Calculated properties

FeBiO$_{4}$ in I4$_{1}$md, tetragonal by PBEsol+DMFT => largest long-lived d-shell local moment in the paramagnetic state 3.579 Bohr magnetons, max. instantaneous d moment 3.738 Bohr magnetons
SrRuCoO$_{6}$ in P312, trigonal, neutral interstitial strontium (Sr$_{i}$), 27-atom supercell by PBEsol+DMFT => largest long-lived d-shell local moment in the paramagnetic state 1.792 Bohr magnetons, max. instantaneous d moment 2.316 Bohr magnetons
NbAu2Ag in P4/mmm by PBEsol+DMFT => largest long-lived d-shell local moment in the paramagnetic state 0.151 Bohr magnetons, max. instantaneous d moment 1.770 Bohr magnetons, quasiparticle mass enhancement 1.093
Ni2Se3 in R-3 by PBEsol+DMFT => largest long-lived d-shell local moment in the paramagnetic state 0.116 Bohr magnetons, max. instantaneous d moment 1.075 Bohr magnetons, quasiparticle mass enhancement 1.245
Co$_{3}$Pt$_{2}$NiSi$_{3}$ in P3m1, trigonal by PBEsol+DMFT => largest long-lived d-shell local moment in the paramagnetic state 0.205 Bohr magnetons, max. instantaneous d moment 1.389 Bohr magnetons, quasiparticle mass enhancement 1.356
Ru$_{2}$CoNi$_{2}$Al$_{5}$ in P4/mmm, tetragonal, neutral nickel vacancy defect (Vac$_{Ni}$), 40-atom supercell by PBEsol+DMFT => largest long-lived d-shell local moment in the paramagnetic state 0.310 Bohr magnetons, max. instantaneous d moment 1.375 Bohr magnetons
VP$_{4}$, (001) slab, around 8 Å in thickness by PBEsol+DMFT => largest long-lived d-shell local moment in the paramagnetic state 0.944 Bohr magnetons, max. instantaneous d moment 2.069 Bohr magnetons, quasiparticle mass enhancement 1.859
TiPdNiSn in F-43m, neutral Pd vacancy, 32-atom cell by PBEsol+DMFT => largest long-lived d-shell local moment in the paramagnetic state 0.156 Bohr magnetons, max. instantaneous d moment 1.647 Bohr magnetons
(10$\bar{1}$0)-oriented Ta$_{2}$NbP$_{3}$ surface in R32, rhombohedral, t$_{film}$ = 6.6 Å by PBEsol+DMFT => largest long-lived d-shell local moment in the paramagnetic state 0.226 Bohr magnetons, max. instantaneous d moment 1.745 Bohr magnetons, quasiparticle mass enhancement 1.069
V$_{8}$Ga$_{2}$C$_{3}$N$_{3}$ in P$\bar{3}$m1, trigonal by PBEsol+DMFT => largest long-lived d-shell local moment in the paramagnetic state 0.396 Bohr magnetons, max. instantaneous d moment 1.835 Bohr magnetons
rhombohedral LaGaO$_{3}$ in R$\bar{3}$c, rhombohedral, titanium substituting for gallium (Ti$_{Ga}$), 25% Ti doping by PBEsol+DMFT => largest long-lived d-shell local moment in the paramagnetic state 0.924 Bohr magnetons, max. instantaneous d moment 1.335 Bohr magnetons
CsMnBr$_{3}$ in P6$_{3}$/mmc, hexagonal, neutral manganese vacancy defect (Vac$_{Mn}$), 30-atom supercell by PBEsol+DMFT (remark: not the ground state) => largest long-lived d-shell local moment in the paramagnetic state 4.856 Bohr magnetons, max. instantaneous d moment 4.870 Bohr magnetons